Calculated properties

We ran GGA-PBEsol on Au4Cu (I4/mmm) and found that its theoretical bandgap energy is 0.0 eV.

When BaHfAs2 (R-3m) is calculated with HISS+SOC, the theoretical bandgap energy is 0.0 eV.